Calculated properties

formula; space group; system; method; lattice parameter a [Å]; c [Å]; density [g/cm³]; average nearest-neighbour interatomic distance [Å]; shortest Sc–X distance (X in the first shell) [Å]; distance from Sc to its farthest first-shell neighbor [Å]
Sc2TeS; No. 194; (0001) in-plane biaxial strain of -1.2%; r²SCAN; 3.806; 13.22; 4.999; 2.668; 2.575; 2.575